First-principles data

Crystal, Symmetry, Case, Method, ⟨m_h*⟩ (G₀W₀) [m0]
ZnHfN2, No. 156, "start: r²SCAN, carriers: holes", "G0W0@r2SCAN, with spin-orbit coupling where it matters, averaged at 300 K, over all directions", 0.62